Computed values

Formula & Case & Theory & Remark & E$_t$ − E$_v$ (+2/+1), 4H-SiC [eV] \\
\hline
near-interface V_C at SiO$_2$/4H-SiC(11-20) & in 4H-SiC, d = 0.7 Å from interface 1, site CN = 4 (Si) & HISS & one site in one model; includes a wider rearrangement of the stack; not converged with the cell's size; the same calculation in HSE06 missed its lab check & 1.43 \\